Simulation summary

At the DFT-HSE06 level, rhombohedral F$_2$O$_6$Y$_4$ (R$\bar{3}$m) shows a calculated band gap of 5.03 eV.

At the G0W0 with the Bethe-Salpeter equation (from r²SCAN) level, monoclinic O$_6$PdSe$_2$ (P2$_1$/c) shows an energy of the lowest direct exciton by G0W0 and the Bethe-Salpeter equation of 2.24 eV and a calculated binding energy of the exciton that the optical gap counts of 0.93 eV.

According to DFT-r2SCAN, trigonal Au$_2$Cd$_3$ (P$\bar{3}$m1) has a density of 11.44 g/cm³, an energy above competing phases of -8 meV/atom, a cohesive energy of 2.23 eV/atom and a states at Fermi level of 0.33 per eV per atom.

At the r²SCAN+U level, triclinic O$_6$Si$_2$V (P$\bar{1}$) (element: O) shows an energy of a vacancy of O in a face of 3.37 eV.

At the HSE06+D3 level, trigonal In$_{11}$IrSe$_{36}$Si$_{12}$ (P321) shows a density of 5.50 g/cm³.

According to r²SCAN+rVV10, rhombohedral N$_2$Y$_3$ (R$\bar{3}$m) (remark: the magnetic order is undecided) has a largest atomic moment of 0.10 μB, a magnetisation of 0.02 T and a lead of parallel spins over the best other order of 2 meV per magnetic atom.

According to DFT-HSE06, triclinic lead aluminate (P1) has a calculated band gap of 5.06 eV.

According to DFT-r2SCAN, rhombohedral Bi$_3$Na$_8$Nb$_4$O$_{24}$Sb (R3) has a formation energy of -2.03 eV/atom.